We ran PBE0-D3(BJ) on gaseous [La(NEtMe)3]2 and found that its shortest La-N distance (centre to ligand) is 2.275 Å, its longest La-N distance (centre to ligand) is 2.574 Å, its intrinsic atomic orbital charge on the central La is 1.08 e, its Bader charge on the central La is 2.03 e and its distance between the two central atoms is 3.811 Å. We ran PBE0-D3(BJ) on gaseous [La(NMe2)3]2 and found that its shortest La-N distance (centre to ligand) is 2.274 Å, its longest La-N distance (centre to ligand) is 2.565 Å, its intrinsic atomic orbital charge on the central La is 1.07 e, its Bader charge on the central La is 2.01 e and its distance between the two central atoms is 3.862 Å.